Calculated properties

With r2SCAN+rVV10, we obtain for TlAsS$_2$ [#1] (NM calculation) a shear modulus of elasticity of 9 GPa and an elastic modulus of 24 GPa.
With r2SCAN+rVV10, we obtain for RbZn4As3 [P4/mmm] a shear modulus of elasticity of 23.6 GPa and an elastic modulus of 59.5 GPa.
Calculations on RbCo$_2$TeO$_6$ [#40] with r2SCAN+rVV10 yield a shear modulus of elasticity of 30 GPa and an elastic modulus of 78 GPa.
Calculations on Sm$_2$Rh$_{15}$ [#166] with DFT-PBE yield a shear modulus of elasticity of 89 GPa and an elastic modulus of 232 GPa.